DFT results

According to PET-MAD-S 1.6 (machine-learned potential), Al₂AsSb in I4̄2d (+2.4% equibiaxial strain in (001)) has an E_strained − E_unstrained of 7.917 meV atom⁻¹ and an average in-plane normal stress (+ tensile, − compressive) of 2.012 GPa.
At the r2SCAN+rVV10 level, TeSe2 in C2 (-0.75% biaxial strain in the (010) plane) shows an E_strained − E_unstrained of 0.638 meV atom⁻¹ and an average in-plane normal stress (+ tensile, − compressive) of -0.442 GPa.
At the PBEsol level, wurtzite gallium(III) phosphide (+1.5% (112̄0) biaxial strain, out-of-plane dimension fixed) shows an E_strained − E_unstrained of 5.353 meV atom⁻¹ and an average in-plane normal stress (+ tensile, − compressive) of 2.967 GPa.
According to GFN1-xTB (tight binding), Ga₃AlP₂As₂ in R3m (+2% equibiaxial strain in (112̄0)) has an E_strained − E_unstrained of 7.136 meV atom⁻¹ and an average in-plane normal stress (+ tensile, − compressive) of 2.459 GPa.
According to MACE-MPA-0+D3(BJ) (machine-learned potential), TiSnS₄ in P3̄m1 (+1.5% equibiaxial strain in (0001)) has an E_strained − E_unstrained of 4.741 meV atom⁻¹ and an average in-plane normal stress (+ tensile, − compressive) of 2.419 GPa.
According to HISS, Cu₂SnS₃ (dicopper tin trisulfide) in Imm2 (-1% equibiaxial strain in (001)) has an E_strained − E_unstrained of 1.117 meV atom⁻¹ and an average in-plane normal stress (+ tensile, − compressive) of -0.886 GPa.
At the PBEsol level, Li2ThSnSe4 in P2/m (-2% biaxial strain in the (001) plane) shows an E_strained − E_unstrained of 4.523 meV atom⁻¹ and an average in-plane normal stress (+ tensile, − compressive) of -1.551 GPa.
According to PBEsol, η-AuSn4 in Ccce (-1.5% uniaxial strain along [100]) (remark: doubtful) has an E_strained − E_unstrained of 1.066 meV atom⁻¹.
According to BLYP+D3(BJ)-ATM, BeZn₃Te₄ in P4̄3m (-1.5% equibiaxial strain in (001)) has an E_strained − E_unstrained of 2.773 meV atom⁻¹ and an average in-plane normal stress (+ tensile, − compressive) of -1.141 GPa.
According to PET-OMat-S (machine-learned potential), CaSn₂Sb in P4/mmm (-4.5% equibiaxial strain in (001)) has an E_strained − E_unstrained of 9.358 meV atom⁻¹ and an average in-plane normal stress (+ tensile, − compressive) of -0.362 GPa.
According to PET-OMAD-S (machine-learned potential), half-Heusler HfPtGe in F4̄3m (uniaxial strain ∥ [001]: +2.4%) has an E_strained − E_unstrained of 3.895 meV atom⁻¹ and an applied uniaxial stress (σ > 0 for tension) of 2.743 GPa.
According to r²SCAN, BaSr₃O₄ in Pm3̄m (+2% (001) biaxial strain, out-of-plane dimension fixed) has an E_strained − E_unstrained of 9.059 meV atom⁻¹ and an average in-plane normal stress (+ tensile, − compressive) of 3.731 GPa.
At the PET-OMat-S+D3(BJ) (machine-learned potential) level, NbTe₂Br₂ in P1̄ (+3% equibiaxial strain in (001)) shows an E_strained − E_unstrained of 13.41 meV atom⁻¹ and an average in-plane normal stress (+ tensile, − compressive) of 2.421 GPa.
At the PBEsol level, rutile GeO2 in P42/mnm (+1.6% uniaxial strain along [110]) shows an E_strained − E_unstrained of 2.814 meV atom⁻¹ and an applied uniaxial stress (σ > 0 for tension) of 6.178 GPa.
According to PBEsol, Zn₆SeSTe₄ in I222 (-0.8% equibiaxial strain in (010)) has an E_strained − E_unstrained of 1.000 meV atom⁻¹ and an average in-plane normal stress (+ tensile, − compressive) of -0.882 GPa.
According to r²SCAN, Y₂Sc₂AlN₅ in R3m (uniaxial strain ∥ [11̄00]: +2%) has an E_strained − E_unstrained of 3.950 meV atom⁻¹ and an applied uniaxial stress (σ > 0 for tension) of 5.125 GPa.
At the EAM (force field) level, ZrAuCu₄ in F4̄3m (+1.6% (111) biaxial strain, out-of-plane dimension fixed) shows an E_strained − E_unstrained of 6.768 meV atom⁻¹ and an average in-plane normal stress (+ tensile, − compressive) of 4.689 GPa.
At the PBEsol level, MgAgCl₃ in R3̄ (+4.5% (0001) biaxial strain, out-of-plane dimension fixed) shows an E_strained − E_unstrained of 9.108 meV atom⁻¹ and an average in-plane normal stress (+ tensile, − compressive) of 2.884 GPa.
At the r²SCAN level, AlBN2 in Pmc21 (-1% biaxial strain in the (001) plane) shows an E_strained − E_unstrained of 3.324 meV atom⁻¹ and an average in-plane normal stress (+ tensile, − compressive) of -6.253 GPa.
According to r²SCAN, ScAl₃N₄ in P3m1 (+1% (0001) biaxial strain, out-of-plane dimension fixed) has an E_strained − E_unstrained of 2.985 meV atom⁻¹ and an average in-plane normal stress (+ tensile, − compressive) of 4.381 GPa.
At the LDA level, LiO (lithium peroxide) in C2/m (uniaxial strain ∥ [010]: -2.4%) shows an E_strained − E_unstrained of 1.531 meV atom⁻¹ and an applied uniaxial stress (σ > 0 for tension) of -2.189 GPa.
According to r²SCAN, BaSrCa₂O₂Te₂ in P3m1 (+3.6% equibiaxial strain in (0001)) has an E_strained − E_unstrained of 11.77 meV atom⁻¹ and an average in-plane normal stress (+ tensile, − compressive) of 1.667 GPa.
At the PBEsol level, 2H-indium(III) arsenide (uniaxial strain ∥ [112̄0]: +2%) shows an E_strained − E_unstrained of 2.168 meV atom⁻¹ and an applied uniaxial stress (σ > 0 for tension) of 1.369 GPa.
At the rVV10 level, Sc2SeTe2 in R-3m (+0.75% shear strain between [1-100] and [11-20]) shows an E_strained − E_unstrained of 0.147 meV atom⁻¹ and a shearing stress (τ) of 0.222 GPa.